DFT results

Q: What does r2SCAN meta-GGA give for Al13 Zn3 (Amm2, No. 38)?
A: The resistivity times mean free path along worst axis is 7.43 ×10⁻¹⁶ Ω m².

Q: What does r2SCAN meta-GGA give for Ga6 Pd1 (Cmcm, No. 63)?
A: The electrons per atom (filled shells, Pd 4d) is 9.2, the band centre from the Fermi level (filled shells, Pd 4d) is -3.95 eV, the electrons per atom (filled shells, Ga 4s) is 1.1, the band centre from the Fermi level (filled shells, Ga 4s) is -6.14 eV, the electrons per atom (filled shells, Ga 4p) is 1.9 and the band centre from the Fermi level (filled shells, Ga 4p) is -4.15 eV.

Task: estimate the r²SCAN+U shifted to the HSE06 gap result for Ba3 Mg1 O9 W2 (C2, No. 5).
Answer: refractive index at long wavelengths 2.36, electronic permittivity 5.59, refractive index at 589 nm 1.98, birefringence at long wavelengths 0.023, birefringence at 589 nm 0.722 and onset of direct absorption at 1 per μm 1.57 eV

Q: What does r²SCAN+rVV10 give for Cs2RuCl4F2 (I4/mmm)?
A: The field gradient Vzz (Cs) is -5.71 ×10²¹ V/m², the field gradient's asymmetry (Cs) is 0.00, the quadrupole coupling size (Cs) is 0.473 MHz, the highest NQR line (Cs) is 0.101 MHz, the field gradient Vzz (Ru) is 16.4 ×10²¹ V/m² and the field gradient's asymmetry (Ru) is 0.00.